amorphous InGaZnO4 (cooled at 3 K/ps), In atom (with a share of the trapped electrons; neighbours O at 2.17, 2.20 and 2.31 Å; nearest metal In at 3.01 Å; 1.66 Å from the defect) at an O vacancy (charge 0; the missing O was bonded to 3 In; nearest metals In at 1.7 Å, In at 2.1 Å, In at 2.4 Å, Ga at 2.9 Å and Ga at 3.5 Å); r2SCAN (remark: not checked against measurements; a learned potential made the glass; with the core hole its sign may differ); initial-state In 1s binding-energy shift (relative to its element's mean in the defect-free film) 0.42 eV; initial-state In 1s binding-energy shift (relative to the same atom without the defect) 0.28 eV